Calculated properties

TiV$_3$C$_2$P$_2$ (P3m1) was studied in optPBE-vdW, where its DOS within ~0.2 eV of E$_F$ equals 0.391 states/eV per atom.
Within HSE06, Si$_3$C (P$\bar{4}$m2) (+0.8% equibiaxial strain in (001)) is found to have a DOS within ~0.2 eV of E$_F$ of 0.053 states/eV per atom.